NbVNi4 (Pmmn, No. 59); DFT-r2SCAN; enthalpy of formation: -0.21 eV atom⁻¹
Cr2OSBr2 (Pmmn, No. 59), at a pressure of 1 GPa; rVV10; mean atomic volume: 19.9 Å3/atom
BaLi4Sb2 (R-3m, No. 166), +6.75% shear deformation between [0001] and [11-20]; PET-OMat-S+D3(BJ) (machine-learned potential); strain energy per atom: 5.872 meV/atom; shear stress: 1.175 GPa
TaNi5 (P4/mmm); DFT-PBEsol; magnetic moment: 0.15 Bohr magnetons per atom
ordered Ba0.5Sr0.5RuO3 (Imm2, No. 44), +0.75% [001] uniaxial strain; DFT-HSE06; maximum local spin moment: 1.417 Bohr magnetons
FeGeAl (I4mm, No. 107); DFT-r2SCAN; density of states N(E) averaged over approximately EF ± 0.2 eV: 0.190 states/eV per atom; avg. Fermi velocity vF: 5.494 10⁵ m/s; spin polarisation in the vicinity of the Fermi level: 99.99 %; G_VRH: 89.76 GPa; isotropic Young's modulus in the Voigt–Reuss–Hill (VRH) scheme: 225.3 GPa; c11: 219.5 GPa
Co2Mn (I4/mcm, No. 140); DFT-PBEsol; enthalpy of formation: 0.30 eV atom⁻¹
magnesium fluorozirconate (MgZrF6) (P4/mmm, No. 123), under biaxial strain of +1.6% in the (001) plane; DFT-PBEsol; calculated band gap Eg: 0.00 eV